GGA-PBE run on Zn3STe2 (space group I-4m2) finished: formation energy = -0.5 eV per atom
vdW-DF-cx run on TaVSe5 (space group I4mm), P = 1 GPa (remark: doubtful) finished: largest spin moment on one atom = 0.225 μB
GGA-PBE run on La3TaO7 (space group Cmmm), -1% isotropic strain within the (001) plane finished: lattice constant a = 7.660 Å, lattice constant b = 11.05 Å, lattice constant c = 3.992 Å, density = 6.973 g/cm³, mean distance to the nearest neighbour = 2.166 Å, shortest distance from Ta to its first shell of neighbours = 1.996 Å
PBE+D3(BJ) run on CuInBr4 (space group C2/m), P = 1 GPa finished: electron effective mass = 0.36 electron masses
MACE-MPA-0 (machine-learned potential) run on AuVC2O6 (space group R-3) (remark: doubtful: it relaxed to a cell whose proportions differ from the given one's by over 8%) finished: elastic constant C11 = 128.4 GPa, elastic constant C12 = 83.88 GPa, elastic constant C13 = 60.91 GPa, elastic constant C33 = 69.84 GPa, elastic constant C44 = -13.25 GPa
MACE-MPA-0 (machine-learned potential) run on Hf3MoNb2N6 (space group P-3m1) finished: formation energy = -1.3 eV per atom
PW91 run on AlVO2Se2 (space group Cmmm) (remark: doubtful: it includes the strain energy of another functional's geometry) finished: formation energy = -1.3 eV per atom
SevenNet-0 (machine-learned potential) run on MgIn2N2F2 (space group F-43m) finished: formation energy = -0.9 eV per atom
GGA-PBEsol run on HfZrGe4Si2O16 (space group C2/m), -0.75% biaxial strain in the (001) plane finished: longest distance from Ge to its first shell of neighbours = 1.914 Å, strain normal to the (001) plane = 0.811 %
GGA-PBE run on InGaN2 (space group P-4m2), +3.6% shear deformation between [110] and [001] (remark: without LO-TO splitting) finished: highest zone-center phonon = 590 cm⁻¹
revPBE run on Hg2SeTe (space group R-3m), P = 0.5 GPa finished: calculated band gap = 0.0 eV
GGA-PBEsol run on ZnSnAs2 (space group R3m) finished: density = 5.543 g/cm³, mean distance to the nearest neighbour = 2.497 Å, lattice constant a = 4.143 Å, lattice constant c = 20.19 Å, shortest distance from Sn to another atom = 2.579 Å; vs measured: ZnSnAs2 (chalcopyrite, I-42d): density = 5.53 g/cm³ (pycnometric)